[r2SCAN meta-GGA] Tc₃Ni [P6₃/mmc, No. 194]: heat of formation = -0.1 eV/atom
[r2SCAN meta-GGA] FeSi-type RhSi: shear modulus = 95 GPa, Young's modulus (Y) = 253 GPa